We ran r²SCAN+rVV10 on one Al atom on free-standing monolayer 1H-MoS2 with one S vacancy in the upper face, at 6% biaxial tension (remark: not checked against measurements; from below, a trap on the path costs more to leave; assumes that the spin changes freely) and found that its barrier to pass through the sheet from where it lands (from above) is 2.08 eV and its barrier to pass through the sheet from where it lands (from below) is 0.96 eV.
We ran LAK on r²SCAN geometries on an O atom (neighbours Zn at 2.03 Å (which has 4 O), Zn at 2.08 Å (4 O), In at 2.25 Å (5 O), In at 2.26 Å (6 O); 2.56 Å from the defect) at interstitial H (charge 0; as H on metal; nearest metals Zn at 1.7 Å, Zn at 2.0 Å, Zn at 2.5 Å, In at 2.6 Å and Zn at 3.0 Å) in amorphous In-Ga-Zn oxide (In:Ga:Zn = 5:1:6) (remark: a learned potential made the glass; the structure isn't a minimum in HSE06; this form is never the stable one in HSE06) and found that its isotropic ¹⁷O hyperfine coupling is -24.9 MHz, its principal ¹⁷O hyperfine value (smallest in size) is -12.6 MHz, its principal ¹⁷O hyperfine value (middle in size) is -12.9 MHz and its principal ¹⁷O hyperfine value (largest in size) is -49.1 MHz.